| Crystal | System | Functional | Remark | Change in the electron barrier on polarization switching (pointing away from the electrode minus toward it) [eV] | Effective screening length [Å] |
|---|---|---|---|---|---|
| wurtzite-phase Al0.67Sc0.33N (0001) layer between two grounded Ti-terminated TiN (111) contacts | 8 cation planes thick, ordered alloy with zigzag chains of the rarer cation, rock-salt TiN strained to fit the film, abrupt single-domain model, with 1/3 N removed and 1/3 O added for each outermost cation at its top interface, at the bottom electrode | r²SCAN+rVV10 | this method missed its lab check; the electrode is strained by up to 5.6%; includes any change in the interface's bonding | -1.17 | -0.046 |